First-principles data

Compound, Space group, Method, Bulk elastic modulus [GPa]
Ba2AgTe4, P-4m2, r2SCAN+rVV10, 40